DFT results

Compound  Functional  Remark  Segregation energy from the same defect in bulk RhAl (negative if bound) [eV]
diffusion of the pair of substitutional Cu and a vacancy on Rh sites along the Σ5 (310)[001] symmetric tilt grain boundary in CsCl-type RhAl  GGA-PBEsol  not checked against measurements  -1.34